DFT results

crystal, case, functional, remark, result
an O vacancy near the interface of SiO2 on Si0.5Ge0.5(001) strained to Si, "2.1 Å into the amorphous SiO2 from interface 2, at a site bonded to 2 Si", TASK, one site in one model; the defect moves or rebonds away from this site; the same calculation in HSE06 missed its lab check, "effective correlation energy U (negative for negative-U behavior), charge state +1 -0.92 eV"
the reaction cyclo[C(CH3)(O)CHCHCHCHCH]* → PhMe* + O* on Mo(110), -, rev-vdW-DF2, this method missed its lab check, activation energy from the adsorbed reactant 0.12 eV
the first transition state in the aqueous oxidation of the Si-H bond of Si(OH)F2-H by peracetic acid, "3 further explicit waters, etchant at 1 mol/L, multistep oxidation; at this point: Si-O forms and H transfer", ωB97M-V/SMD//B3LYP-D4, -, WBI of the Si–H bond to the leaving group 0.82; IAO-derived charge of the silicon center 1.75 e; intrinsic atomic orbital (IAO) charge of the departing hydrogen -0.22 e; WBI of the forming Si–O bond 0.28
pristine Cu(110), "recoil ejection of Cu from the surface, kick along the outward normal to the Cu atom, which has 7 Cu-Cu bonds to the surface and is outermost, 0.72 nm² cell at 0 K", r2SCAN molecular dynamics, not checked against measurements, "residual outward Ek of escaped Cu (est., E_recoil = 4.723 eV) 0.16 eV; residual outward Ek of escaped Cu (est., E_recoil = 6.23 eV) 1.77 eV"
OH-terminated amorphous Al2O3 (7.2 OH nm⁻²), "surface O atom (bonded to H and 2 Al, and to Hf of the adsorbate; donating an H bond to O; 1.5 Å below the adsorbate-free surface's top heavy atom) beside intact adsorbed Hf(OMe)4, coverage = 0.90/nm2", HSE06 ΔSCF on r2SCAN+rVV10 geometries, "its lab check passed, but had no case like this; one small patch, and a learned potential made the glass; the surface is metastable, as it has a lower form; partly dissociated, with a bond stretched by over 18%; a bond of the surface opens", binding energy Eb of the oxygen 1s level with respect to the vacuum level of the surface without adsorbates (calibrated to one measured line) 537.44 eV; XPS chemical shift of O 1s from the substrate component 1.45 eV
the reactant complex of the gas-phase reaction Al(CH3CH(CH3)O)(CH3)2 + SiCl(OSiH3)3 → Al(CH3)2Cl + Si(OSiH3)3(OCH(CH3)2), singlet; second reactant: a molecular model of a chloride; surface modeled: silica, r2SCAN-D4//ωB97X-D3(BJ), not checked against measurements, enthalpy at 298 K with respect to the infinitely separated reactants -100.3 kJ mol⁻¹
low-density amorphous InGaZnO4 (5.24 g/cm³), "O atom (bonded to 2 In and 2 Zn at 1.95 to 2.26 Å), melt-quench model no. 8, without defects", HSE06 on r2SCAN geometries, such values missed their lab check; a learned potential made the glass, oxygen-17 quadrupolar coupling C_Q -1.53 MHz
perovskite SrTiO3/LaAlO3 (111) superlattice, "2 and 2 cation planes in turn, stress-free, space group R3", r2SCAN+rVV10, not checked against measurements; functionals give different space groups, average Al bond length 1.909 Å; shortest Al–ligand distance 1.899 Å; CN_eff(Al) 6; maximum displacement of aluminum atoms from their ideal sites 0.04 Å; maximum displacement of oxygen atoms from their ideal sites 0.19 Å
gas-phase reaction SiCl3(NHiPr) → SiHCl3 + HN=CMe2, -, r2SCAN-D4//PBE0-D3(BJ), not checked against measurements, one-step enthalpic barrier at 298 K 260.9 kJ mol⁻¹
tetragonal MoSi2(112) slab with Si termination and a CHC adsorbate layer, lateral cell area: 1.24 nm², rev-vdW-DF2, "not checked against measurements; the surface itself rearranges; at best metastable in rev-vdW-DF2; a forced packing, past saturation", "mean formation energy per adsorbate at 12.9 per nm², against CH4(g) and H2(g) 3.80 eV"
amorphous HfO2 surface with an OH density of 6.7 nm⁻², "reaction HexSH → C6H13S* + H* (by S-H scission; HexSH = hexanethiol), slab cell with a surface area of 1.19 nm²", ωB97M-V//r2SCAN+rVV10, r2SCAN+rVV10 missed its lab check on barriers; one patch of a glass that a learned potential made; other bonds change too, "ETS − EIS, with the adsorbed state as initial state (IS) 0.59 eV; transition-state energy relative to the separated reactants -0.74 eV"
gas-phase dissociative ionization e⁻ + Zr(NMe2)2(OH) → Zr(NMe2)2⁺ + OH + 2 e⁻, -, PBE0-D3(BJ)//ωB97X-D3(BJ), not checked against measurements, thermochemical onset at 0 K 10.90 eV
bare TiN(100), "full inhibitor layer of butylphosphonic acid (bound by BuPO3H2 → PC4H10O3* + ½ H2), 1.78 nm² cell, 5.6 molecules per nm²", RPBE//r2SCAN+rVV10, r2SCAN+rVV10 missed its lab check on layers' densities and losses; its electronic state is in doubt, mean ΔEr per molecule -1.03 eV; reaction energy of putting back the most weakly held molecule 0.52 eV
pristine W(110), "reaction Si(nBu)(OH)3 → C4H11O3Si* + H* (by C-H scission; Si(nBu)(OH)3 = butyltrihydroxysilane), slab cell with a surface area of 1.13 nm²", optB88-vdW//r2SCAN+rVV10, not checked against measurements, reaction energy to the adsorbed products relative to the separated reactants (annealed surface) -1.95 eV
gas-phase dissociation IrCp(C2H4)(CO)⁻ → IrCp(C2H4)⁻ + CO, -, ωB97M-V//ωB97X-D3(BJ), not checked against measurements; far from the other functionals; the ion is at best metastable; a dipole-bound anion wouldn't show in this basis, ΔE of dissociation at 0 K 1.17 eV
bare Si(001)-2×1 surface with one C atom occupying the closest equivalent top-layer position that has no bond to the site, "reaction SiH2Cl2(g) → SiHCl2* + H* (dissociative adsorption) at the two atoms of one dimer (bare Si and bare Si), lateral cell area of 2.36 nm²", RPBE//r2SCAN+rVV10, not checked against measurements, "pre-reaction adsorption energy, negative when bound 0.16 eV; reaction energy relative to the separated reactants -1.64 eV"